DFT results

Rh3Al4 (R-3m, rhombohedral); r²SCAN; mean Bader charge on rhodium atoms: -2.57 e; mean Bader charge on aluminum atoms: 1.93 e
Ti4NbNi5Sn5 (R3m, rhombohedral); r²SCAN; mean Bader charge on titanium atoms: 1.39 e; mean Bader charge on niobium atoms: 1.14 e; mean Bader charge on nickel atoms: -1.12 e; mean Bader charge on tin atoms: -0.23 e
CsYO2 (P6_3/mmc, hexagonal); r²SCAN; mean Bader charge on cesium atoms: 0.78 e; mean Bader charge on yttrium atoms: 2.18 e; mean Bader charge on oxygen atoms: -1.48 e
Li4Y3ThS8 (R-3m, rhombohedral); r²SCAN; mean Bader charge on lithium atoms: 0.91 e; mean Bader charge on yttrium atoms: 1.96 e; mean Bader charge on thorium atoms: 2.24 e; mean Bader charge on sulfur atoms: -1.47 e
C4H10N4Si (P2_1, monoclinic); r2SCAN+rVV10; mean Bader charge on silicon atoms: 2.98 e; mean Bader charge on carbon atoms: -0.37 e; mean Bader charge on nitrogen atoms: -0.52 e; mean Bader charge on hydrogen atoms: 0.06 e
MgHf4Ru5 (P4/mmm); r²SCAN; mean Bader charge on magnesium atoms: 1.57 e; mean Bader charge on hafnium atoms: 1.56 e; mean Bader charge on ruthenium atoms: -1.56 e
La6PdZn (I4/mmm, tetragonal); r²SCAN; mean Bader charge on lanthanum atoms: 0.48 e; mean Bader charge on palladium atoms: -1.68 e; mean Bader charge on zinc atoms: -1.19 e
HfTiFe (Imma); r²SCAN; mean Bader charge on hafnium atoms: 0.87 e; mean Bader charge on titanium atoms: 0.61 e; mean Bader charge on iron atoms: -1.48 e